According to PBE, Ta2Ti2PN3 in I4/mmm (remark: doubtful: it includes the strain energy of another functional's geometry) has an alloy formation enthalpy from the P4/mmm parent compounds TaTiN2 and TaTiP2 of 275.1 meV/atom. According to PBE, Ta2Ti2P3N in I4/mmm (remark: doubtful: it includes the strain energy of another functional's geometry) has an alloy formation enthalpy from the P4/mmm parent compounds TaTiN2 and TaTiP2 of 191.3 meV/atom.